Task: estimate the B3PW91 result for CaMg2Al2Se6 (P1) (remark: doubtful: the cell and its end members may not have kept one structure).
Answer: alloy formation enthalpy from the R3 parent compounds Mg3Al2Se6 and Ca3Al2Se6 14.05 meV/atom